Within PET-OMat-S (machine-learned potential), monoclinic WPdGe$_2$ (P2$_1$) is found to have a softest optical mode frequency at q = 0 (negative if unstable) of 87.38 cm-1.
Within WC, FeB2 (P6/mmm) is found to have a density of states within about 0.2 eV of the Fermi energy of 0.645 states/eV per atom, an average Fermi velocity of 3.396 10⁵ m/s, a spin polarization ratio near the Fermi energy of -47.57 % and a maximum local spin moment of 0.614 μB.
monoclinic CoTa$_2$O$_6$ (C2/m) was studied in PBEsol, where its heat of formation equals -2.32 eV per atom.
Within LDA, Ag2FCl (R-3m) (remark: doubtful: it includes the strain energy of another functional's geometry) is found to have a heat of formation of -0.68 eV per atom.
Within PBEsol, orthorhombic Cs$_3$Cl$_2$Br (Immm) (-3.6% [100] uniaxial strain, lateral dimensions fixed) is found to have a mean nearest-neighbour (NN) spacing of 3.406 Å, a shortest Br–neighbor distance in the first coordination shell of 3.508 Å and a longest Br–neighbour distance in the first coordination sphere of 3.515 Å.
Within SevenNet-0+D3(BJ) (machine-learned potential), scheelite-type HfSiO$_4$ (I4$_1$/a) is found to have a softest optical mode frequency at q = 0 (negative if unstable) of 137.2 cm-1.
Within PBE, LiAlTe2 (R3m) is found to have an average volume per atom of 30.5 Å^3/atom.
Within PET-OMat-S (machine-learned potential), Fe3SnSi (R3m) (+1% biaxial strain in the (0001) plane) is found to have an average volume per atom of 14.6 Å^3/atom.
Within LDA, tetragonal Pb$_2$BiTaO$_6$ (P4/mmm) is found to have a density of states within about 0.2 eV of the Fermi energy of 0.170 states/eV per atom.
H2 Hg1 O4 Sn1 (Pmc2_1, orthorhombic) ((001) biaxial strain, ε_∥ = +2%, ε_⊥ = 0) was studied in SevenNet-0 (machine-learned potential), where its total energy per atom referenced to zero strain equals 5.142 meV atom⁻¹ and its average of the two in-plane principal stresses (tension taken as positive) equals 3.424 GPa.
Within PBEsol, ScAgSe2 (R3m) (on the lattice of ScAgS2) (remark: doubtful: the gap is so narrow that the bands may be inverted) is found to have an effective mass of electrons of 0.50 mₑ.
tetragonal NbZrO$_4$ (P$\bar{4}$m2) was studied in MACE-MPA-0 (machine-learned potential), where its elastic modulus C$_{11}$ equals 314.8 GPa, its elastic modulus C$_{12}$ equals 225.0 GPa, its elastic modulus C$_{13}$ equals 83.54 GPa, its elastic modulus C$_{33}$ equals 280.5 GPa and its elastic modulus C$_{44}$ equals -35.99 GPa.
Nb2Ta3C5 (C2/m) was studied in r²SCAN, where its mean Nb-site bond distance (CN = 6) equals 2.245 Å.
trigonal ordered Mg$_2$Ge$_{0.5}$Si$_{0.5}$O$_4$ (P3m1) was studied in rigid-ion Morse (force field), where its average volume per atom equals 11.1 Å^3/atom.
Within PBEsol, Pd2PtNiSi4 (Pm) is found to have an average volume per atom of 14.0 Å^3/atom.
monoclinic KSr$_3$V$_4$O$_{12}$ (P2) was studied in PBE+U, where its average volume per atom equals 11.9 Å^3/atom.
trigonal CoPt$_2$Ni (P3m1) ((0001) in-plane biaxial strain of +3%) was studied in PET-OMat-S (machine-learned potential), where its average volume per atom equals 14.0 Å^3/atom.
Within r²SCAN, tetragonal ordered Ba$_{0.5}$Sr$_{0.5}$TiO$_3$ (P4/mmm) (shear strain of +1.5% between the [110] and [001] directions) (remark: doubtful) is found to have a directionally averaged hole effective mass (harmonic mean) of 1.189 mₑ.
trigonal BeZn$_2$S$_2$Se (P3m1) was studied in PET-OMat-S+D3(BJ) (machine-learned potential), where its B$_0$ equals 75 GPa.
An ultrathin sheet of C (under an in-plane biaxial strain of -0.8%) was studied in AM05 (remark: doubtful), where its work function equals 4.39 eV.
Within LAK, TaTi2Ni2Si3 (Pm) (on the lattice of HfTi2Ni2Si3) is found to have a calculated E$_g$ of 0.00 eV.
Within r²SCAN, orthorhombic VNbO$_4$ (Cmmm) ((001) in-plane biaxial strain of +2%) is found to have a longest V–neighbour distance in the first coordination sphere of 2.082 Å and a lattice strain perpendicular to the (001) planes of -3.167 %.
orthorhombic ordered Ga$_{0.5}$Al$_{0.5}$As (Pmc2$_1$) was studied in PET-MAD-S 1.6 (machine-learned potential), where its total energy with respect to the Pmn21-ordered phase equals 0.766 meV atom⁻¹.
hexagonal MoPb$_2$ (P6$_2$22) was studied in optB88-vdW (remark: without LO-TO splitting), where its maximum zone-center phonon frequency (no LO-TO splitting) equals 150 cm-1.